DFT results

Calculations on Sn2PtSe6 in P-3m1, trigonal (lattice parameters set to Sn2PtS6 values) with r2SCAN+rVV10 yield a mean distance to the closest neighbouring atom of 2.593 Å and a mean Se-site bond distance (CN = 3) of 2.593 Å.